Compound	Space group	Method	Formation enthalpy [eV per atom]
LaIr2Ga2	I4/mmm	MACE-MPA-0 (machine-learned potential)	-0.73